Simulation summary

- BaNi2Cu3 (#63): DFT-r2SCAN average Ba Bader charge 1.20 e, average Ni Bader charge -0.27 e, average Cu Bader charge -0.22 e
- LaEuTe2 (#166): r2SCAN+rVV10 average La Bader charge 1.55 e, average Eu Bader charge 1.34 e, average Te Bader charge -1.45 e
- Rh3Pt2B2 (C2/m): DFT-r2SCAN average Rh Bader charge -0.03 e, average Pt Bader charge -0.28 e, average B Bader charge 0.33 e
- Mg2Ag3Zn3 (#47): DFT-r2SCAN average Mg Bader charge 1.58 e, average Ag Bader charge -0.79 e, average Zn Bader charge -0.26 e
- NH4TlBr3 (#1): r2SCAN+rVV10 average Tl Bader charge 0.90 e, average N Bader charge -1.15 e, average H Bader charge 0.48 e, average Br Bader charge -0.56 e
- MgCo6As3P (#187): DFT-r2SCAN average Mg Bader charge 1.67 e, average Co Bader charge 0.13 e, average As Bader charge -0.63 e, average P Bader charge -0.55 e
- Ba4Bi5As2 (P2/m): r2SCAN+rVV10 average Ba Bader charge 1.27 e, average Bi Bader charge -0.65 e, average As Bader charge -0.92 e
- SrCaIn4O8 (#160): DFT-r2SCAN average Sr Bader charge 1.58 e, average Ca Bader charge 1.57 e, average In Bader charge 1.90 e, average O Bader charge -1.34 e
- Y2Ir4GaSi3 (#115): DFT-r2SCAN average Y Bader charge 1.83 e, average Ir Bader charge -1.84 e, average Ga Bader charge 0.51 e, average Si Bader charge 1.06 e
- La3CuGa10 (#47): DFT-r2SCAN average La Bader charge 1.45 e, average Cu Bader charge -0.38 e, average Ga Bader charge -0.40 e
- Zr8Ni21 (#2): DFT-r2SCAN average Zr Bader charge 1.58 e, average Ni Bader charge -0.60 e
- Y2(SeO4)3 (R-3c): DFT-r2SCAN average Y Bader charge 2.39 e, average Se Bader charge 3.11 e, average O Bader charge -1.18 e